{"compound": "amorphous HfO2 surface bearing 6.7 OH groups per nm²", "system": "HfCl4 adsorbed on a full inhibitor layer of benzenethiol (bound by PhSH + OH* → C6H5S* + H2O; 4.2 per nm²), less one molecule per cell,, 1.19 nm² periodic slab model", "method": "r2SCAN+rVV10", "remark": "one patch of a glass that a learned potential made", "d(Cl_ads–Hf_surf), shortest [Å]": 2.83, "closest approach of the molecule's Hf to any inhibitor S atom [Å]": 2.78, "d(Hf_ads–O_surf), shortest [Å]": 2.17, "precursor Hf height above the top non-hydrogen atom of the undisturbed layer [Å]": -3.5, "net Bader charge on the adsorbed molecule [e]": -0.16}